{"formula": "InGaAsSb", "sg": "P3m1", "case": "at the lattice parameters of InGaPSb", "xc": "WC", "density of states within about 0.2 eV of the Fermi level [states/eV per atom]": 0.120}
{"formula": "Au2Pb3", "sg": "P63/mmc", "case": "+1% biaxial strain in the (0001) plane, other dimensions held", "xc": "DFT (r2SCAN)", "density of states within about 0.2 eV of the Fermi level [states/eV per atom]": 0.487, "energy relative to the unstrained cell [meV/atom]": 2.241, "mean in-plane stress, positive in tension [GPa]": 1.269}
{"formula": "ScIr2Hf", "sg": "Fm-3m", "xc": "DFT-LDA", "density of states within about 0.2 eV of the Fermi level [states/eV per atom]": 0.754, "mean Fermi velocity [10⁵ m/s]": 5.036}
{"formula": "YMnNiP2", "sg": "I-4m2", "xc": "SCAN+rVV10", "density of states within about 0.2 eV of the Fermi level [states/eV per atom]": 0.581}